{"compound": "CaMgPd2Zn", "space_group": "I-4m2", "method": "HSE", "remark": "doubtful: it includes the strain energy of another functional's geometry", "formation energy [eV/atom]": -0.67}
{"compound": "MgV2O6", "space_group": "C2/m", "system": "-0.8% (010) biaxial strain", "method": "HSE", "lowest optical phonon at the zone centre (negative if imaginary) [cm⁻¹]": 87.57}
{"compound": "CsLiSe", "space_group": "P4_2/mmc", "method": "GGA-PBEsol", "lowest optical phonon at the zone centre (negative if imaginary) [cm⁻¹]": -146.8, "mean electronic relative permittivity": 4.242, "long-wavelength refractive index (mean over directions)": 2.060}
{"compound": "alpha-Li3BN2", "method": "SOGGA", "computed smallest direct gap [eV]": 3.850}
{"compound": "CsRbPb2Br6", "space_group": "Pmn2_1", "method": "rMS-RPBEl", "remark": "doubtful: it relaxed to a cell whose proportions differ from the given one's by over 8%", "volume [Å³/atom]": 43.1}
{"compound": "Ba3Sn2O7", "space_group": "Cmmm", "system": "+2% (001) biaxial strain", "method": "DD-RSH-CAM", "computed band gap [eV]": 4.63}
{"compound": "Al2B6N5P3", "space_group": "P3m1", "method": "HLE17", "hole mass (harmonic mean over directions) [m_e]": 0.418}
{"compound": "SrBaNI", "space_group": "P-3m1", "method": "vdW-DF-cx", "mean electron effective mass [m_e]": 0.73}
{"compound": "Li2HfZn2In", "space_group": "I4/mmm", "method": "PET-OMAD-S (machine-learned potential)", "formation energy [eV/atom]": -0.19}
{"compound": "LiScAuGa", "space_group": "F-43m", "method": "PET-OMat-S (machine-learned potential)", "shear modulus (Hill average) [GPa]": 44.17, "Young's modulus (Hill average) [GPa]": 113.8, "elastic constant C11 [GPa]": 118.1, "elastic constant C12 [GPa]": 75.13, "elastic constant C44 [GPa]": 71.23, "Poisson's ratio (Hill average)": 0.288}
{"compound": "BaCu3B2", "space_group": "P6/mmm", "method": "r²SCAN", "volume [Å³/atom]": 13.4}
{"compound": "Cd2ZrO4", "space_group": "Pbam", "method": "M06", "computed smallest direct gap [eV]": 3.604}
{"compound": "K2SnSeTe", "space_group": "P2_1/m", "method": "HISS", "hole mass (harmonic mean over directions) [m_e]": 0.421}
{"compound": "ilmenite-type ZnTiO3", "space_group": "R-3", "method": "QSGW", "computed band gap [eV]": 6.03, "observed": "band gap = 3.1 eV"}
{"compound": "ordered VSe0.75S1.25", "space_group": "Cm", "method": "rev-vdW-DF2", "remark": "doubtful: it includes the strain energy of another functional's geometry", "formation energy [eV/atom]": -0.90}
{"compound": "PSe2", "space_group": "C2", "method": "MACE-MPA-0+D3(BJ) (machine-learned potential)", "remark": "doubtful; without LO-TO splitting", "highest zone-center phonon frequency [cm-1]": 301}
{"compound": "BeCd2Zn2Te5", "space_group": "R3m", "method": "HISS", "mean electron effective mass [m_e]": 0.14}
{"compound": "RbCs2NbO4", "space_group": "I-42m", "method": "SevenNet-0 (machine-learned potential)", "shear modulus (Hill average) [GPa]": 6.59, "Young's modulus (Hill average) [GPa]": 18.08, "elastic constant C11 [GPa]": 30.61, "elastic constant C12 [GPa]": 17.68, "elastic constant C13 [GPa]": 18.87, "elastic constant C33 [GPa]": 39.80}
{"compound": "ordered In0.5Ga0.5Sb", "space_group": "P-4m2", "method": "GGA-PBEsol", "formation energy [eV/atom]": -0.08}
{"compound": "MgHg2ZnTe4", "space_group": "P3m1", "method": "evGW0@r2SCAN", "computed band gap [eV]": 0.88}
{"compound": "HfAsP", "space_group": "P4/nmm", "method": "DFT-LDA", "volume [Å³/atom]": 16.6}
{"compound": "Sc3In3GaN7", "space_group": "R3m", "method": "GGA-PBEsol", "remark": "without LO-TO splitting", "highest zone-center phonon frequency [cm-1]": 634}
{"compound": "In3GaSe2S2", "space_group": "Cm", "system": "at 1.5 GPa", "method": "HSE06+D3(BJ)", "remark": "without LO-TO splitting", "highest zone-center phonon frequency [cm-1]": 308}
{"compound": "Ga2NAs", "space_group": "P3m1", "system": "+1% biaxial strain in the (0001) plane", "method": "GGA-PBEsol", "phonon-limited resistivity at 300 K [μΩ cm]": 45.8}